| Compound | Space group | Case | Method | Remark | Result |
|---|---|---|---|---|---|
| gaseous CH2FCH=CH2 | - | name: 3-fluoropropene | ωB97M-V//ωB97X-D3(BJ) | - | energy change on structural relaxation of the cation after vertical ionization -0.25 eV |
| amorphous In-Ga-Zn oxide (In:Ga:Zn = 5:1:6) | - | O atom (bonded to 1 In, 1 Ga and 2 Zn; 3.44 Å from the defect) at an O vacancy holding two H (charge +2; as one H on metal and a hydroxyl; the missing O was bonded to 3 In; nearest metals In at 2.0 Å, In at 2.3 Å, In at 2.6 Å, In at 2.9 Å and In at 3.3 Å) | HSE06 on r2SCAN geometries | such values missed their lab check; a learned potential made the glass | C_Q(¹⁷O) 2.54 MHz |
| wurtzite gallium(III) nitride | P63mc | Ru_Ga, [defect] = 1×10²⁰ cm⁻³, q = +1, ignoring scattering from mobile carriers | r2SCAN + T-matrix and Boltzmann transport | this method missed its lab check on dopants that give free carriers; the defect's scattering is probably a little low | average inverse phonon lifetime due to defects at 1 THz 0.033 ns⁻¹; average inverse phonon lifetime due to defects at 1.5 THz 0.21 ns⁻¹; average inverse phonon lifetime due to defects at 2 THz 0.97 ns⁻¹; average inverse phonon lifetime due to defects at 3 THz 36 ns⁻¹; average inverse phonon lifetime due to defects at 4 THz 75 ns⁻¹; average inverse phonon lifetime due to defects at 6 THz 37 ns⁻¹ |
| beta-silicon nitride | - | Ta_Si, charge 0, spin 1/2, about Cs symmetry, nucleus: N with 2 Si at 1.69 to 1.71 Å and 1 Ta at 1.94 Å, 1.94 Å from the atom with the most spin, mean of 2 alike | r2SCAN on HSE06 geometries | in a test radical the isotropic part was over 25% off the all-electron value | isotropic part of the nitrogen-14 hyperfine tensor 0.60 MHz; b(¹⁴N) in A∥ = a + 2b 1.14 MHz |
| the reaction cyclo[CH(SiI2)CHCHCHCH]* → cyclo[CH(SiI)CHCHCHCH]* + I* on Si-terminated NiSi2(111) | - | - | harmonic transition-state theory on rev-vdW-DF2 | this method missed its lab check on barriers | log10 of the rate constant of the forward reaction in s⁻¹ at 200 °C 7.5; log10 of the rate constant of the forward reaction in s⁻¹ at 300 °C 8.4; log10 of the rate constant of the forward reaction in s⁻¹ at 400 °C 9.1; log10 of the reverse rate coefficient in s⁻¹ per surface site at 300 °C, for unit coverages of the reacting species 7.7 |
| NiCl2 + H2O → NiH(OH)Cl2 (gas phase, oxidative addition) | - | - | transition-state theory with Eckart tunneling on PW6B95-D3(BJ)//ωB97X-D3(BJ) | the same calculation in ωB97M-V missed its lab check on rates; needs a change of spin, so may be far slower; may be far slower at low pressure; a path in another spin may be far faster | log10 k (k in cm³ molecule⁻¹ s⁻¹, 100 °C, triplet path, high-pressure limit) -53.3; log10 k (k in cm³ molecule⁻¹ s⁻¹, 200 °C, triplet path, high-pressure limit) -44.4; log10 k (k in cm³ molecule⁻¹ s⁻¹, 300 °C, triplet path, high-pressure limit) -38.5; log10 k (k in cm³ molecule⁻¹ s⁻¹, 400 °C, triplet path, high-pressure limit) -34.4 |
| surface reaction SiClN(CH3)2_ads → N(CH3)2_ads + SiCl_ads at the Ni/Si-terminated (111) surface of NiSi | - | - | harmonic transition-state theory on rev-vdW-DF2 | this method missed its lab check on barriers; the surface itself rearranges; the saddle has no imaginary mode on a rigid slab; the barrier may be too low, as DFT didn't follow the whole path | log10 of the rate constant of the forward reaction in s⁻¹ at 200 °C 8.6; log10 of the rate constant of the forward reaction in s⁻¹ at 300 °C 9.4; log10 of the rate constant of the forward reaction in s⁻¹ at 400 °C 9.9 |
| single gas-phase pair of neutral Cl and Sb atoms | - | lowest state identified, atoms colliding head-on, vs. initial relative kinetic energy | scalar-relativistic ωB97M-V | not checked against measurements | minimum interatomic separation R_min in a collision at 1000 eV 0.587 Å; minimum interatomic separation R_min in a collision at 3000 eV 0.3947 Å |